First-principles data

compound  symmetry  system  method  lattice parameter a [Å]  unit-cell edge length c [Å]  average distance from the dopant site to its 13 nearest neighbors [Å]  relative change in volume per atom [%]
rhombohedral YRuCo2Ga4  R-3m, No. 166  Zn_{Ga} defect (13-fold site), 1 in 16  r2SCAN  4.053  25.83  2.713  -0.063